Fe4CoAl5 (P4/mmm), (105) surface by r2SCAN -> surface formation energy 1.70 J/m2
(113) Al8 Co1 Sc2 surface (#123), spin-unpolarized by r2SCAN -> surface formation energy 1.56 J/m2
(132) Mo4 Ta1 surface (#87) by r2SCAN -> surface formation energy 3.20 J/m2
Rb2Mn3O4 (Ibam), (001) surface by r2SCAN -> surface formation energy 0.39 J/m2
(010) Ag2 Cd1 S1 Se3 Si1 surface (#31) by r2SCAN -> surface formation energy 0.17 J/m2
(110) Nb1 W4 surface (#12) by r2SCAN -> surface formation energy 3.60 J/m2
PbSe3 (P21/m), (001) surface by r²SCAN+rVV10 -> surface formation energy 0.21 J/m2
(112) B1 Fe5 Sn2 surface (#140) by r2SCAN (remark: perhaps lowered by a distortion) -> surface formation energy 0.82 J/m2